1. the reaction 2 AlH(CH3)2(g) + RuO4(g) → RuAl2(s) + 4 CO(g) + 7 H2(g): r2SCAN+rVV10//rev-vdW-DF2 (remark: this method missed its lab check, putting depositions too far uphill) ZPE-uncorrected reaction energy (electronic energies only) -1.09 eV, thermodynamic driving force as ΔG of reaction at 200 °C, each gas at 1 bar -6.56 eV, thermodynamic driving force as ΔG of reaction at 300 °C, each gas at 1 bar -7.48 eV, thermodynamic driving force as ΔG of reaction at 400 °C, each gas at 1 bar -8.40 eV
2. short-circuited TiN(111)/Hf0.5Zr0.5O2(001)/TiN(111) capacitor with a polar Pca2_1 film and Ti-terminated electrodes, N = 8 cation planes, ordered alloy, strained rock-salt TiN fitted to the film, atomically sharp single-domain model, polarization referenced to cubic fluorite, Pt replacing the electrode metal in the plane touching the top interface, polarization directed away from the top interface: LDA on r2SCAN+rVV10 geometries (remark: not checked against measurements; an electrode reconstructed; the film became distorted at an interface) internal electric field along the film normal (positive along the polarization) -10.6 MV/cm
3. m-O2Zr, carbon–scandium defect pair (C_O–Sc_Zr), charge 0, spin 1/2, on the O site with 3 Zr at a mean 2.09 Å, about C1 symmetry, nucleus: Zr with 6 O at 2.11 to 2.29 Å and 1 C at 2.22 Å, 2.22 Å from the atom with the most spin: HSE06 hybrid DFT (remark: this charge is never the stable one; the isotropic part lacks core polarization) anisotropic component (A∥ − A_iso)/2 of the ⁹¹Zr hyperfine tensor -3.49 MHz
4. V_Si near the SiO2/4H-SiC(1-100) interface, 4H-SiC side of interface 2, 0.2 Å deep, C_3O_1 site: HISS (remark: one site in one model; the same calculation in HSE06 missed its lab check) effective Hubbard correlation energy U of the defect at charge -3 0.62 eV
5. near-interfacial V_Al defect containing 3 added H atoms, a-Al2O3 on a-InGaZnO4, 1.8 angstroms inside the Al2O3 (amorphous) from interface 1: r2SCAN meta-GGA (remark: one site in one model; this method missed its lab check) O-H bond length, charge state 0 0.965 Å, harmonic O-H stretching-mode wavenumber (q = 0) 3722 1/cm, O-H stretch wavenumber with anharmonic correction, charge 0 3527 1/cm, harmonic ω(O-D) at charge state 0 2709 1/cm, anharmonic ν(O-D), q = 0 2606 1/cm
6. cubic AlRu (Pm-3m), vacancy-mediated germanium diffusion, Ge substituting for Ru together with an Ru vacancy as the initial state, whose lowest-energy solute-vacancy complex places Ge on an Al site: optB86b-vdW on r2SCAN geometries (remark: the same calculation in r2SCAN missed its lab check; an upper bound) Q at fixed vacancy concentration 1.73 eV
7. indium zinc oxide (amorphous, 1 In per 2 Zn), 13 non-hydroxyl O atoms (those within 4 Å of the defect) at interstitial H (charge -1; as a hydroxyl; nearest metals Zn at 2.5 Å, In at 2.8 Å, Zn at 2.9 Å, Zn at 3.1 Å and In at 3.1 Å): r2SCAN meta-GGA (remark: not checked against measurements; a learned potential made the glass; it may ionize in a larger cell; metals trap two of the electrons, and in HSE06 such forms are almost never as stable as charge +1; without the cell's charged background, about 0.2 eV higher per unit of positive charge) average initial-state O 1s BE shift vs. the same atoms in the defect-free cell 0.03 eV
8. indium zinc oxide (amorphous, 2 In per 1 Zn), O atom (bonded to 3 In and 1 Zn; 3.97 Å from the defect) at an O vacancy holding one H (charge -1; as H on metal; the missing O was bonded to 3 In; nearest metals In at 1.8 Å, In at 2.1 Å, In at 2.7 Å, In at 3.5 Å and In at 3.6 Å): LAK on r2SCAN geometries (remark: such values missed their lab check; a learned potential made the glass; it may ionize in a larger cell; metals trap two of the electrons, and in HSE06 such forms are almost never as stable as charge +1) C_Q (e²qQ/h) of ¹⁷O 1.34 MHz
9. uncovered Au(111) surface, reaction N2H4 → NHNH2* + H* (dissociative adsorption), 1.16 nm² supercell: transition-state theory on r2SCAN+rVV10 (remark: this method missed its lab check on barriers) log₁₀ of the rate of crossing the barrier from the gas, per free site, in s⁻¹, at p = 1 Torr and T = 200 °C -4.4, log₁₀ of the rate of crossing the barrier from the gas, per free site, in s⁻¹, at p = 1 Torr and T = 300 °C -3.1, log₁₀ of the rate of crossing the barrier from the gas, per free site, in s⁻¹, at p = 1 Torr and T = 400 °C -2.1, log₁₀ of the first-order rate constant for reaction from the adsorbed state, in s⁻¹, at 100 °C -6.6, log₁₀ of the first-order rate constant for reaction from the adsorbed state, in s⁻¹, at 200 °C -2.4, log₁₀ of the first-order rate constant for reaction from the adsorbed state, in s⁻¹, at 300 °C 0.4
10. hydroxylated h-La2O3(0001) with 10.0 OH nm⁻², C atom (in C6H18N3Ti; bonded to 3 H and N; one of 6 alike) of the adsorbed product of the step O-H* + Ti(NMe2)4 → O-Ti(NMe2)3* + HNMe2, surface concentration Γ = 0.83 nm⁻²: r2SCAN on r2SCAN+rVV10 geometries (remark: one of several forms of this termination; the surface is metastable, as it has a lower form; the product may have lower forms) Bader atomic charge q(C) in the electronic ground state 0.42 e, range (max − min) of C 1s shifts over like atoms in the initial-state approximation 0.42 eV
11. a-SiO2 with surface Si–CH3 groups (4.1 nm⁻²), one impact of a neutral 25 eV H atom, θ = 0°, aim point 0.1 Å from the topmost Si atom, impact parameters 1.28 Å to H at 1.7 Å above the top and 1.40 Å to C at 0.8 Å above the top, T = 0 K: r2SCAN molecular dynamics (remark: the pseudopotentials make the closest collision's repulsion too low; one trajectory, not a mean; a learned potential made the glass) final Ek(remaining atoms) at t = 82 fs 1.29 eV, net potential energy gained by the end of the 82 fs simulation 1.58 eV, dissipated energy E_diss from damping that mimics the surrounding solid (end of run, 82 fs) 0.02 eV
12. polar orthorhombic HfO2 (Pca2_1), titanium replacing hafnium (Ti_Hf), charge -1, spin 1/2, about C1 symmetry, nucleus: Hf with 7 O at 2.05 to 2.29 Å, 3.37 Å from the atom with the most spin: r2SCAN on HSE06 geometries (remark: the electron may be partly the host's own) Voronoi spin population of the atom 0.003 electrons
13. aqueous oxidation of the Si-P bond of Si(OH)3-PH2 (a cluster model of phosphorus-doped silicon) by peracetic acid, extra explicit H2O: 3, etchant: 1 mol/L, reaction type: multistep oxidation: PBE0-D3(BJ)/SMD//B3LYP-D4 (remark: this method missed its lab check; the change with temperature is unreliable; B3LYP-D4 and ωB97M-V disagree, so the saddle may be misplaced) log10 of the reaction rate per bond in 1/s from the Eyring equation at 80 °C with 1 M etchant 1.3
14. amorphous In-Ga oxide (In:Ga = 1:1), In atom (bonded to 6 O at 2.12 to 2.36 Å), defect-free, quenched sample 6: r2SCAN with semicore states (remark: such values missed their lab check, which had only other elements; a learned potential made the glass) ¹¹⁵In quadrupolar coupling constant C_Q 254 MHz
15. aqueous oxidation of the Ge-H bond of GeH3-H by peracetic acid with HF, 3 additional explicit water molecules, 1 M preassociated etchant, single-step oxidation: ωB97M-V/SMD//B3LYP-D4 (remark: this method missed its lab check; probably too high, as this functional overestimates saddles with a long O-O bond) Gibbs energy of the transition state relative to the separated reactants (Ge-O forms, H-O forms, Ge-H breaks, O-O breaks and H transfer, 25 °C) 136.3 kJ/mol
16. gallium zinc oxide (amorphous, 5 Ga per 1 Zn), Ga atom (neighbours O at 1.82, 1.83, 1.87 and 1.92 Å; nearest metal Ga at 2.98 Å; 2.06 Å from the defect) at an O vacancy (charge +2; the missing O was bonded to 3 Ga; nearest metals Ga at 2.0 Å, Ga at 2.1 Å, Ga at 2.7 Å, Ga at 2.9 Å and Ga at 3.3 Å): LAK ΔSCF on r2SCAN geometries (remark: not checked against measurements; a learned potential made the glass; includes a lasting rearrangement of the glass; without the cell's charged background, about 0.2 eV higher per unit of positive charge) Ga 2p core-level shift (CLS) from the mean Ga binding energy in the pristine film 0.63 eV
17. Y-doped Σ5 (210)[001] symmetric tilt grain boundary of bcc Mo, areal solute density 1/0.89 nm⁻²: DFT (PBEsol) (remark: only its sign in r2SCAN was checked against measurements) solute-induced change in the work of separation per solute atom in the Rice-Wang model, lowest-energy site on either fracture surface (negative = embrittling) -2.10 eV
18. amorphous Y2Si2O7, reaction Si-O + HF → Si-F + H-O of one molecule with one Si-O bond, at one 1.64 Å bond picked as typical, with the attacked Si bonded to 4 O, and the leaving O to 2 Si at an angle of 134° to the bond: PBE0-D3(BJ) on r2SCAN+rVV10 geometries (remark: not checked against measurements; a learned potential made the glass; other bonds change too; the search is unsure in glasses with a metal) energy of the pre-reaction complex relative to the gas-phase molecule and the bare glass 1.04 eV
19. hydroxylated rutile SnO2(110) with 4.7 terminal and 4.7 bridging OH per nm², F atom (in C2F3O2; bonded to C; one of 3 alike) of the adsorbed product of the step OH* + CF3COOH → O2CCF3* + H2O, surface concentration Γ = 0.78 nm⁻²: HSE06 ΔSCF on r2SCAN+rVV10 geometries (remark: its lab check passed, but had no case like this; the product may have lower forms) F 1s binding energy (referenced to the vacuum level of the adsorbate-free surface, calibrated to one measured line) 693.10 eV
20. H-terminated Ge(110) (one H per surface Ge atom), etch step (*Ge)(*GeH)GeBr2 + HBr(g) → (*Ge)GeBr3 + *GeH2 (HBr breaking the Ge-Ge chain bond; once the site has reacted with 1 HBr), cell area 1.36 nm²: HSE06-D3(BJ)//r2SCAN+rVV10 (remark: not checked against measurements) reactant adsorption energy (negative if bound) -0.29 eV
21. intermediate formed when W(CH3)3Br2 undergoes gas-phase ligand exchange with Al(CH3)3 to yield W(CH3)4Br and Al(CH3)2Br, spin doublet, holding both the reactant bond and the product bond: ωB97M-V//ωB97X-D3(BJ) (ωB97X-V for some structures) (remark: not checked against measurements; strong spin-orbit coupling is left out) enthalpy minus the summed enthalpies of the isolated reactants, all at 298 K -36.6 kJ/mol
22. cubic Co (Fm-3m), one phosphorus atom captured by a single vacancy, ferromagnetic state, 12-fold Co-coordinated P, including the cost of creating the vacancy, PH3 as P source and H2 as by-product: r2SCAN on rescaled RPBE geometries (remark: not checked against measurements; this functional tends to overestimate metals' moments) solution energy without ZPE correction -0.10 eV, E_sol incl. RPBE ZPE -0.31 eV
23. clean C54-TiSi2(001), surface Ti atom (bonded to 8 Si, and to O and C of the adsorbate; level with the adsorbate-free surface's top heavy atom) beside intact adsorbed Mo(CO)6, surface concentration Γ = 0.64 nm⁻²: r2SCAN ΔSCF on r2SCAN+rVV10 geometries (remark: its lab check passed, but had no case like this; the thin slab distorts; the surface is metastable, as it has a lower form; at best metastable, as a reacted form is lower) Ti 2p3/2 relative binding energy (substrate line set to zero) 0.56 eV, initial-state part of BE(Ti 2p3/2) − BE(substrate Ti 2p3/2) 0.88 eV, core-hole screening contribution to the Ti 2p3/2 BE shift relative to the substrate signal -0.32 eV
24. V (Im-3m), (100) surface, 16.4 Å slab, relaxed in the 1×1 cell, cut between atomic planes 1.49 Å apart, for the V atom 1.31 Å below the outermost atom: r2SCAN meta-GGA (remark: r2SCAN probably overstates the clean faces' magnetism) vertical shift from the bulk lattice site (positive towards the vacuum) 0.02 Å, displacement parallel to the surface from the ideal bulk site 0.00 Å, partial charge from Bader analysis -0.02 e, d_min(V-V) 2.484 Å, local magnetic moment 0.30 μB